Calculated properties

Q: What does HSE06 give for a Si dangling bond (backed by two C and one N) with an added Cl near the nitrided SiO2/4H-SiC(11-20) interface (0.7 Å into the 4H-SiC from interface 2) (remark: one site in one model; the site was built around H, so may be tight; a lower structure may be missing; not checked against measurements)?
A: The binding energy of Cl relative to a free Cl atom (positive if bound), charge state 0 before and after binding is 3.86 eV, the chlorine binding energy referenced to the isolated atom (ε_F = E_VBM of 4H-SiC, positive if favorable) is 2.46 eV, the Cl binding energy relative to the gas-phase atom (positive when bound, E_F midway between the VBM and CBM of 4H-SiC) is 3.86 eV and the Cl removal energy referenced to the free atom at E_F = E_v + E_g of 4H-SiC (positive if bound) is 3.49 eV.